First-principles data

With r2SCAN+SOC, we obtain for Cs3RbCu2P2 (Pm) an average electron effective mass of 0.41 m₀.
With TM, we obtain for ilmenite-type calcium metaplumbate an average electron effective mass of 0.33 m₀.
Calculations on ordered CsCl0.2I0.8 (Immm) with DFT-PBEsol yield an average electron effective mass of 0.35 m₀.
With DFT (LDA), we obtain for Li4SrAs2 (lithium strontium arsenide) (R-3m) an average electron effective mass of 0.38 m₀.
With DFT-PBEsol, we obtain for BaPdO3 (P6322) (remark: doubtful) an average electron effective mass of 1.87 m₀.
With r2SCAN+D3(BJ)-ATM, we obtain for MgGeSb2O8 (C2/m) an average electron effective mass of 0.33 m₀.
Calculations on CsMg4As3 (P4/mmm) with rSCAN yield an average electron effective mass of 0.35 m₀.
With HISS, we obtain for RbCdIrBrCl5 (P1) an average electron effective mass of 2.01 m₀.